LDA gives a neutral Au vacancy (12-fold site) in Au7AgSn2Sb2 (C2/m) (24-atom cell) a density of states within about 0.4 eV of the Fermi level of 0.421 states/eV per atom. r2SCAN gives Ti6WIr5 (Cmmm) a volume of 14.9 Å³/atom. r2SCAN+rVV10 predicts that the (001) surface of Sc2Ti2Sn2N (I4/mmm) (7.4 Å film) (remark: doubtful: it includes the strain energy of another functional's geometry) has a surface energy of 0.88 J/m2. PBEsol predicts that CdSnAsSb (Cc) has a volume of 31.0 Å³/atom. r2SCAN gives a (100) film of Au2InSn (about 8 Å thick ({11-20} on the underlying hexagonal axes), with Sb for the outermost In) a work function of 4.66 eV. SCAN+rVV10 gives a neutral Al antisite on the In site (Al_In) in ordered In0.2Al0.8P (I-4m2) (50-atom cell, μi = μi(pure element)) (remark: doubtful: it includes the strain energy of another functional's geometry) a formation energy of -0.89 eV. r2SCAN+SOC predicts that the (110) surface of Ag2ZnSiS4 (Pmn21) (10.0 Å film) has an ionization potential of 5.75 eV. PBEsol predicts that a neutral native Hf interstitial (Hf_i) in Hf2NbAl (Cmcm) (32-atom cell, μi = μi(pure element)) has a formation energy of 4.54 eV.